Simulation summary

Q: What does r2SCAN+rVV10 give for cubic OsSi(110)/cubic AlP(110)?
A: The work of separation per unit area is 2.12 J m-2, the minimum atom–atom distance between film and substrate is 2.16 Å and the interfacial dipole is 0.848 eV.

Task: estimate the r2SCAN+rVV10 result for cubic LuMg(100)/tetragonal Cu<sub>2</sub>ZnGeSe<sub>4</sub>(001) (remark: this method failed a lab check: work of separation).
Answer: work of separation per unit area 3.25 J m-2

Task: estimate the r2SCAN+rVV10 with HSE06 band edges result for a cubic TiN(100)/monoclinic SrGa<sub>4</sub>O<sub>7</sub>(100) Schottky contact (remark: this method failed a lab check: a barrier's change between two metals on one substrate).
Answer: Schottky barrier to the conduction band 0.446 eV and Schottky barrier to the valence band 3.93 eV

Q: What does r2SCAN+rVV10 with HSE06 band edges give for the anti-PbCl2-type Cs<sub>2</sub>S(001)/β-TeO<sub>3</sub>(10-11) heterointerface?
A: The valence band discontinuity ΔE<sub>v</sub> (positive if higher in Cs<sub>2</sub>S) is 2.89 eV and the conduction band discontinuity ΔE<sub>c</sub> (positive if higher in Cs<sub>2</sub>S) is 2.96 eV.

Q: What does a dielectric-dependent hybrid + SOC give for the PbTi0.25Zr0.75O3–Sr0.5Pb0.5Zr0.75Ti0.25O3 heterointerface, strained to PbTi0.25Zr0.75O3 (001)?
A: The valence band discontinuity ΔE<sub>v</sub> (positive if higher in PbTi0.25Zr0.75O3) is -0.0101 eV, the calculated bandgap of PbTi0.25Zr0.75O3 is 3.23 eV and the calculated bandgap of Sr<sub>0.5</sub>Pb<sub>0.5</sub>Zr<sub>0.75</sub>Ti<sub>0.25</sub>O<sub>3</sub> is 3.39 eV.

Q: What does r2SCAN+rVV10 with HSE06 band edges give for Pnma Co2Si(001) on Ama2 Sr2SnS4(010) (remark: this method failed a lab check: a barrier's change between two metals on one substrate)?
A: The Schottky barrier to the conduction band is 1.95 eV and the Schottky barrier to the valence band is 1.64 eV.

Task: estimate the an optimally tuned hybrid (PBE-based) result for theta-Al<sub>2</sub>O<sub>3</sub> [No. 12].
Answer: calculated direct–fundamental bandgap difference (optimally tuned hybrid functional) 0.31 eV, SR exact-exchange weight from optimal tuning 36.8 % and Wannier spread Ω of the orbital used for tuning 0.85 Å²

Q: What does r2SCAN+rVV10 with HSE06 band edges give for P-4m2 InGaAs2(001) [zincblende (100)] on Pm-3m BaSnO3(100)?
A: The valence band discontinuity ΔE<sub>v</sub> (positive if higher in InGaAs<sub>2</sub>) is 1.85 eV and the conduction band discontinuity ΔE<sub>c</sub> (positive if higher in InGaAs<sub>2</sub>) is -0.172 eV.

Q: What does r2SCAN+rVV10 with HSE06 band edges give for the SiO<sub>2</sub>(100) (I-42d)/rock-salt TmN(100) heterointerface, coincidence cell 2 (remark: 4f levels left out)?
A: The valence band discontinuity ΔE<sub>v</sub> (positive if higher in SiO<sub>2</sub>) is -3.53 eV and the conduction band discontinuity ΔE<sub>c</sub> (positive if higher in SiO<sub>2</sub>) is 3.36 eV.

Q: What does r2SCAN+rVV10 with HSE06 band edges give for Pn-3m SiC2N4(100) on Pmn21 Ag3PS4(100)?
A: The valence band discontinuity ΔE<sub>v</sub> (positive if higher in SiC<sub>2</sub>N<sub>4</sub>) is -1.45 eV and the conduction band discontinuity ΔE<sub>c</sub> (positive if higher in SiC<sub>2</sub>N<sub>4</sub>) is 1.81 eV.

Task: estimate the r2SCAN+rVV10 result for monoclinic SrNb<sub>2</sub>O<sub>6</sub>(101)/tetragonal GeO<sub>2</sub>(100).
Answer: work of separation per unit area 1.04 J m-2, minimum atom–atom distance between film and substrate 1.87 Å and interfacial dipole -1.29 eV

Q: What does r2SCAN+rVV10 give for cubic YSb(100)/hexagonal NaO(10-10)?
A: The minimum atom–atom distance between film and substrate is 2.12 Å and the interfacial dipole is 2.24 eV.

Task: estimate the r2SCAN+rVV10 result for orthorhombic TlI(001)/tetragonal SnO<sub>2</sub>(100).
Answer: work of separation per unit area 0.557 J m-2, minimum atom–atom distance between film and substrate 2.59 Å and interfacial dipole -1.34 eV

Task: estimate the r2SCAN+rVV10 with HSE06 band edges result for P42/mnm GeO2(110) on P63/mmc YCuO2(11-22), fit 2.
Answer: valence band discontinuity ΔE<sub>v</sub> (positive if higher in GeO<sub>2</sub>) -2.05 eV and conduction band discontinuity ΔE<sub>c</sub> (positive if higher in GeO<sub>2</sub>) -2.23 eV

Task: estimate the r2SCAN+rVV10 with HSE06 band edges result for the cubic YN(100)/hexagonal CdS(11-20) heterointerface.
Answer: valence band discontinuity ΔE<sub>v</sub> (positive if higher in YN) 0.593 eV and conduction band discontinuity ΔE<sub>c</sub> (positive if higher in YN) -0.534 eV

Task: estimate the r2SCAN+rVV10 with HSE06 band edges result for the tetragonal CaO<sub>2</sub>(001)/orthorhombic Ca<sub>2</sub>SnO<sub>4</sub>(101) heterointerface.
Answer: valence band discontinuity ΔE<sub>v</sub> (positive if higher in CaO<sub>2</sub>) 0.196 eV and conduction band discontinuity ΔE<sub>c</sub> (positive if higher in CaO<sub>2</sub>) 0.832 eV

Q: What does r2SCAN+rVV10 give for monoclinic LaNbO<sub>4</sub>(22-1)/InSe(0001) (P-6m2)?
A: The work of separation per unit area is 0.425 J m-2, the minimum atom–atom distance between film and substrate is 2.27 Å and the interfacial dipole is -0.270 eV.

Q: What does r²SCAN give for Pt<sub>3</sub>Cr deposited on HfSiO<sub>4</sub> (remark: a learned potential made the glass; this method failed a lab check: effective work function on HfO₂)?
A: The effective work function is 5.16 eV.

Q: What does r2SCAN+rVV10 give for cubic Ca(110)/cubic Ge(110), coincidence cell 3 (remark: this method failed a lab check: work of separation)?
A: The work of separation per unit area is 2.61 J m-2.

Task: estimate the r2SCAN+rVV10 with HSE06 band edges result for the orthorhombic GeS(001)/tetragonal ZrO<sub>2</sub>(100) heterointerface.
Answer: valence band discontinuity ΔE<sub>v</sub> (positive if higher in GeS) 2.68 eV and conduction band discontinuity ΔE<sub>c</sub> (positive if higher in GeS) -1.32 eV

Task: estimate the r2SCAN+rVV10 result for Pm-3m YZn(100) on I-42d CaGeN2(100), fit 2 (remark: this method failed a lab check: work of separation).
Answer: work of separation per unit area 3.58 J m-2

Task: estimate the r2SCAN+rVV10 result for PdS2 on WS2.
Answer: binding energy per unit area 16.6 meV/Å^2, d<sub>int</sub> 3.24 Å and interfacial dipole -0.0261 eV

Task: estimate the r2SCAN+rVV10 result for cubic ScF<sub>3</sub>(110)/SiO<sub>2</sub>(100) (P4<sub>1</sub>2<sub>1</sub>2).
Answer: minimum atom–atom distance between film and substrate 1.63 Å

Task: estimate the r2SCAN+rVV10 result for Fd-3m Ge(100) on P4/nmm BaHfN2(001).
Answer: work of separation per unit area 2.14 J m-2, minimum atom–atom distance between film and substrate 1.97 Å and interfacial dipole 4.09 eV

Task: estimate the r2SCAN+rVV10 result for tetragonal MoO<sub>2</sub>(100)/cubic CdSe(110).
Answer: minimum atom–atom distance between film and substrate 2.19 Å and interfacial dipole -0.190 eV

Q: What does r2SCAN+rVV10 give for Pbcn Mo2C(010) on I41/amd TiO2(101)?
A: The minimum atom–atom distance between film and substrate is 1.99 Å and the interfacial dipole is -0.939 eV.

Q: What does r2SCAN+rVV10 give for cubic CoSi<sub>2</sub>(111)/cubic VH<sub>2</sub>(111)?
A: The work of separation per unit area is 2.09 J m-2, the minimum atom–atom distance between film and substrate is 1.78 Å and the contact potential difference V<sub>CPD</sub> is 0.580 eV.

Task: estimate the r2SCAN+rVV10 result for RaGeS<sub>3</sub> [No. 14].
Answer: density 4.76 g cm⁻³, ΔE vs. competing phases -8 meV per atom and cohesive energy E<sub>c</sub> 4.31 eV/atom

Q: What does a dielectric-dependent hybrid + SOC give for the β-Ga<sub>0.75</sub>Al<sub>1.25</sub>O<sub>3</sub>–β-AlGaO<sub>3</sub> heterointerface, strained to β-Ga<sub>2</sub>O<sub>3</sub> (010) (remark: this method failed a lab check: barrier for holes)?
A: The valence band discontinuity ΔE<sub>v</sub> (positive if higher in β-Ga0.75Al1.25O3) is -0.0647 eV.

Task: estimate the r2SCAN+rVV10 result for Im-3m Ra(110) on Fm-3m Cu(111), fit 4.
Answer: work of separation per unit area 1.70 J m-2, minimum atom–atom distance between film and substrate 2.94 Å and contact potential difference V<sub>CPD</sub> -2.58 eV

Task: estimate the r2SCAN with hybrid band edges result for amorphous Ca0.8B0.2O1.1 on GaN (remark: a learned potential made the glass).
Answer: valence band discontinuity ΔE<sub>v</sub> (positive if higher in GaN) 0.832 eV

Task: estimate the r2SCAN+rVV10 result for cubic Si(100)/tetragonal Sr<sub>4</sub>P<sub>2</sub>O(001).
Answer: work of separation per unit area 1.39 J m-2, minimum atom–atom distance between film and substrate 2.29 Å and interfacial dipole 2.03 eV